According to transition-state theory on r2SCAN+rVV10, the reaction Si-H* + TaCl5 → Si-Cl* + TaHCl4 (ligand's swap with surface hydrogen) on Si(100)-(2×1), with one H on each dimer atom (1.18 nm² cell) (remark: not checked against measurements) has a log10 of the first-order rate constant in s⁻¹ for barrier crossing from the adsorbed state at 300 °C of 3.1 and a log10 of the first-order rate constant in s⁻¹ for barrier crossing from the adsorbed state at 400 °C of 4.4.

According to r2SCAN on PBEsol geometries, randomly placed Cu atoms on Ir sites in Ir [Fm-3m] (12.0 per 100 lattice sites) has an approximate percentage of the projected density of states at EF on Ir atoms of 93 % and an approximate percentage of the projected density of states at EF on Cu atoms of 7 %.

According to ωB97M-V//ωB97X-D3(BJ), the gas-phase formation of Ti(OH)4 and HCl from Ti(OH)3Cl and H2O by protonolysis (remark: this method missed its lab check on activation energies; the saddle lies below the separated products) has an enthalpic barrier at 298 K from infinitely separated reactants along the singlet reaction path of 18.6 kJ mol⁻¹.

At the harmonic transition-state theory on RPBE//rev-vdW-DF2 level, the reaction Cu(P(CH3)3)(Cp)* → Cu(cyclo[CCHCHCHCH])(P(CH3)3)* + H* on Al/Cu-terminated η2-CuAl(001) (axes b < c < a) shows a decadic logarithm of the forward rate coefficient in s⁻¹ at 200 °C of 4.0, a decadic logarithm of the forward rate coefficient in s⁻¹ at 300 °C of 5.6, a decadic logarithm of the forward rate coefficient in s⁻¹ at 400 °C of 6.8, a lg(k_rev/s⁻¹) at 300 °C, site-normalised, unit coverages of 1.0 and a log10 of the fraction of gas-phase collisions with the surface that lead to reaction at 300 °C of -9.9.

At the ωB97M-V//ωB97X-D3(BJ) level, gaseous MoF2Cl4 (name: tetrachlorodifluoromolybdenum) (remark: not checked against measurements; unsure, as CCSD(T) disagrees) shows an anion vertical electron detachment energy (VEDE) of 5.39 eV.

According to HSE, Sc on Hf's site next to Y on Zr's site in HfZrO4 [Pc] (polar orthorhombic phase, Hf and Zr in alternate (001) planes, charge -1, spin 1/2, about C1 symmetry) (remark: this charge is never the stable one) has a total net spin on hafnium atoms of -0.01 electrons, a total net spin on oxygen atoms of 1.04 electrons, a total net spin on scandium atoms of -0.01 electrons, a total net spin on yttrium atoms of 0.00 electrons and a total net spin on zirconium atoms of -0.01 electrons.

At the r2SCAN with semicore states level, an O atom (bonded to 2 In and 2 Zn at 2.04 to 2.24 Å) in amorphous In-Zn oxide (In:Zn = 2:1) (defect-free, quenched sample 7) (remark: such values missed their lab check; a learned potential made the glass) shows a ¹⁷O QCC (C_Q) of 1.81 MHz.

At the DD-PBE0 on HSE06 geometries level, As on In's site in zinc-blende InP [F-43m] (charge +1, spin 1/2, about Td symmetry, nucleus: In with 4 P at 2.55 to 2.56 Å, 4.93 Å from the atom with the most spin, mean of 6 alike) shows a local spin population from Voronoi analysis of 0.000 electrons.

At the r²SCAN level, Pbcn-Hf0.5Zr0.5O2 containing 3.12 at.% Y (cation basis) and 1.56 at.% H (anion basis) (zero stress, one Zr16Hf15YO63H special quasirandom structure (SQS)) (remark: not checked against measurements) shows a shortest pseudocubic lattice parameter of 4.967 angstrom, an intermediate pseudocubic lattice parameter of 5.227 angstrom and a longest pseudocubic lattice constant of 5.717 angstrom.

At the optB88-vdW//rev-vdW-DF2 level, the reaction NiCp(NO)* → Ni(cyclo[CCHCHCHCH])(NO)* + H* on Al/Ni-terminated NiAl(110) precovered with 10.7 H per nm² (cell cross-section 0.94 nm^2) (remark: the same calculation in rev-vdW-DF2 missed its lab check on clean surfaces' barriers; the barrier may be too high, as the path starts above the reactants' lowest state; the layer rearranges into a higher form than its reference, and a lower one may exist) shows an energy of the activated complex relative to the reactant in the gas phase of 0.25 eV and an ETS(covered) − ETS(clean), both relative to the gas phase of 0.82 eV.

According to HSE, the P-Ca pair (P_N–Ca_Ga) in wurtzite gallium(III) nitride [P63mc, No. 186] (lowest-energy configuration for each charge state) (remark: not checked against measurements) has a lowest principal value of the force dipole tensor at defect charge q = 0 (positive when it dilates the crystal) of 18.4 eV, a P2 (q = 0), elastic dipole tensor eigenvalue with P1 ≤ P2 ≤ P3 (positive for expansion) of 36.3 eV and a largest principal value of the elastic dipole tensor in charge state 0 (positive for lattice expansion) of 36.3 eV.

According to RPBE on rescaled rev-vdW-DF2 geometries, Sn substituted for one Ti atom 2.2 Å below the TiN(100) surface (remark: the same calculation in rev-vdW-DF2 missed its lab check on pure metals) has an energy change on replacing one titanium atom with tin (source: solid α-tin, sink: solid titanium) of 7.15 eV and an E_segr from a like site at 4.2 Å depth to this site (negative if exothermic) of 0.35 eV.